Simulation summary

HISS predicts that RhIrV2 (Cmmm) (+1.8% shear strain between [100] and [001]) has a density of states within about 0.2 eV of the Fermi level of 0.157 states/eV per atom.
DFT-PBEsol predicts that Sr4Ba2N3H3 (C2/m) (+0.5% biaxial strain in the (010) plane) has a volume of 20 Å³/atom.